Computed values

TaSi7C8 (Cm), neutral antisite tantalum on the silicon sublattice (site 7 of 7), calculated in a cell of 32 atoms
functional: HSEsol
DOS within ~0.4 eV of EF: 0.173 states/eV per atom

NbSe2 (P6_3/mmc)
functional: MS2
DOS within ~0.4 eV of EF: 0.606 states/eV per atom

Heusler Ru2TiSi
functional: DFT-LDA
DOS within ~0.4 eV of EF: 0.070 states/eV per atom

Co7Rh5 (P3m1), silver substituting for rhodium (site 4 of 5), doped with 20% silver
functional: GGA-PBEsol
DOS within ~0.4 eV of EF: 1.171 states/eV per atom
spin polarisation of the electronic states near the Fermi level: -17.63 %
total magnetic moment per cell: 13.41 μ_B
maximum spin magnetic moment on a single atom: 1.897 μ_B

TiTa2Ge6 (C222)
functional: r2SCAN+rVV10
DOS within ~0.4 eV of EF: 0.288 states/eV per atom

MoV2B4 (Immm), gallium substituting for boron (9-fold site), 1/20 substitution
functional: DFT-LDA
DOS within ~0.4 eV of EF: 0.433 states/eV per atom

AgCuHf2Ge4 (P-4m2)
functional: GAM
DOS within ~0.4 eV of EF: 0.349 states/eV per atom

Mo2W4Ta3 (P-3m1)
functional: r2SCAN+rVV10+SOC
DOS within ~0.4 eV of EF: 0.480 states/eV per atom

Ga6Sr (P4/mmm)
functional: HISS
DOS within ~0.4 eV of EF: 0.240 states/eV per atom

BaAuCu (P-6m2), Zn substituting for Au, 1 in 8
functional: HISS
remark: doubtful
DOS within ~0.4 eV of EF: 0.355 states/eV per atom

Ni2Mn3Pd2 (Fmm2)
functional: r²SCAN
remark: doubtful: it relaxed to a cell whose proportions differ from the given one's by over 8%
DOS within ~0.4 eV of EF: 0.807 states/eV per atom
spin polarisation of the electronic states near the Fermi level: -63.52 %
maximum spin magnetic moment on a single atom: 4.123 μ_B

Ti5Ge3 (P6_3/mcm)
functional: TM
DOS within ~0.4 eV of EF: 0.728 states/eV per atom